Simulation summary

Q: What does DFT (PBEsol) give for the band of the bend of OH bonded to Si (the 2nd highest in wavenumber of 3 such; one mode per cell) at the reacting site before the step O-H* + SiMe3(NC4H8) → O-SiMe2(NC4H8)* + CH4 on amorphous SiO2 with 4.1 OH per nm² (1.5 nm² cell) (remark: not checked against measurements; one small patch, and a learned potential made the glass)?
A: The surface-normal component of the infrared intensity per cell is 2.9 km/mol.

Q: What does RPBE//rev-vdW-DF2 give for CH3NH* → CH2NH* + H*, Al/Cu-terminated η2-CuAl(001), axes b < c < a (remark: not checked against measurements)?
A: The ΔE_rxn (species adsorbed separately) is 0.48 eV.

Task: estimate the DD-r²SCAN result for the Al_{Hf}-Al_{Hf} complex in monoclinic hafnium(IV) oxide (P2_1/c) (total magnetic moment 0 μB for q = 0 and 1 μB for q = -1, metastable configuration at q = -1) (remark: a lower electronic state was found; one charge is never the lowest (negative U); the host also self-traps holes; from an extrapolated curve; such barriers missed their lab check, and real ones can be far lower).
Answer: hole capture barrier from Marcus theory (initial charge state -1) 0.09 eV

Q: What does LAK on r²SCAN geometries give for an O atom (bonded to 3 In at 2.02 to 2.15 Å) in amorphous In-Ga-Zn oxide (In:Ga:Zn = 1:1:2) (defect-free, quenched sample 7) (remark: such values missed their lab check; a learned potential made the glass)?
A: The ¹⁷O quadrupolar coupling constant C_Q is 4.19 MHz.